1. short-circuited CoSi2(001)/HfO2(001)/CoSi2(001) capacitor with a ferroelectric Pca2_1 film and Co-terminated electrodes, 8 cation planes thick, fluorite-type CoSi2 strained to fit the film, abrupt single-domain model, polarization counted from cubic fluorite, polarized from bottom to top, with one O moved from the film's outermost layer into the electrode at the top interface, one per 52 Å², neutral cell: LDA on r²SCAN+rVV10 geometries (remark: the same calculation in r2SCAN+rVV10 missed its lab check; the electrode is strained by up to 5.6%) film-to-electrode O transfer energy ΔE 3.24 eV
2. zero-bias MIM junction of FE Hf0.5Zr0.5O2(001) (Pca2_1) with V(110) on both sides, 8 cation planes thick, ordered alloy, bcc V strained to fit the film, abrupt single-domain model, polarization counted from cubic fluorite, polarized from bottom to top, with one O moved from the film's outermost layer into the electrode at the top interface, one per 79 Å², neutral cell: r²SCAN+rVV10 (remark: this method missed its lab check) film-to-electrode O transfer energy ΔE 0.44 eV